We ran PBEsol on HSE06 geometries on the Ga–F complex (Ga_{In}–F_{i}) in bixbyite indium oxide (charge 0, spin 1/2, on the In site with 6 O at a mean 2.18 Å, about C1 symmetry, nucleus: In with 6 O at 2.13 to 2.24 Å, 3.47 Å from the atom with the most spin) and found that its indium-115 quadrupole coupling constant eQV_zz/h is -110 MHz and its Voronoi spin population of the atom is -0.002 electrons.